First-principles data

compound; symmetry; case; theory; remark; calculated band gap [eV]; expt.
Cd2YSbO6; #146; using the Cd2YBiO6 cell parameters; vdW-DF3-opt2; -; 1.56; -
SnGe3SeTe3; #6; -; DFT (LDA); -; 0.00; -
Sn3P4; P-43m; -; HSEsol; -; 1.44; -
NaLiAg2HfS4; #111; biaxially strained by -2% in the (001) plane; DFT-HSE06; -; 2.77; -
BaTiS3; C2/m; -; rev-vdW-DF2; -; 0.00; BaTiS3 (hexagonal, P63cm): band gap = 0.3 eV (approximate value)
Hf2ZrAg; #123; -; DFT-HSE06; -; 0.00; -
LaCuSeTe; #166; -; DFT-HSE06; -; 1.54; -
MgZr3; #194; -; DFT-HSE06; -; 0.00; -
MgCdSi2Sb2P2; #5; -; DFT-r2SCAN; -; 0.96; -
YAlSbAsO8; #119; using the YScSbAsO8 cell parameters; DFT-PBEsol; -; 1.49; -
Rb2Li2MgZnSe4; C222; -; DD-PBE0; -; 3.79; -
La3Rh2In3; #189; using the Sc3Rh2In3 cell parameters; HSE12s; -; 0.00; -
ZrZn2Ge; #123; -; DFT-HSE06; -; 0.00; -
MoPd4; #87; biaxially strained by +1% in the (001) plane; DFT-HSE06; -; 0.00; -
Ti2TaSn; #225; -; rev-vdW-DF2; -; 0.00; -
Cs4TlCl5; #79; -; N12-SX; -; 5.25; -
BaTiN2; #122; at p = 20 GPa; DFT-HSE06; -; 2.79; -
HfTaSi; #69; -; DFT-HSE06; -; 0.00; -
SnCdTe2; #156; biaxially strained by -1.5% in the (0001) plane; HSEsol; -; 0.40; -
Ti3GaN; Pm-3m; -; HISS; -; 0.00; -
TaNb3SbN3; #8; -; DFT-HSE06; -; 0.00; -
TlMgGaI2Br4; #5; using the TlMgInI2Br4 cell parameters; DFT (LDA); doubtful: it relaxed to a cell whose proportions differ from the given one's by over 8%; 1.41; -
ZnPt2In; #63; -; DFT (LDA); -; 0.00; -
ordered Mg2Ge0.5Sn0.5; #166; -; DFT-r2SCAN; -; 0.20; -